First-principles data

Crystal	Symmetry	System	Functional	Result
Zn2PN3	Cmc2_1	+1% biaxial strain in the (001) plane	HSE	computed minimum direct band gap 4.927 eV; total energy per atom referenced to zero strain 2.610 meV atom⁻¹; direction-averaged in-plane stress σ_ip (positive for tension) 3.890 GPa
Bi2VAsO8	I-4	-	GGA-PBEsol	computed minimum direct band gap 2.362 eV